We ran r2SCAN on trigonal Cu$_{2}$C$_{3}$Se$_{2}$ (P-3m1, #164) and found that its formation energy per atom is -0.04 eV atom⁻¹.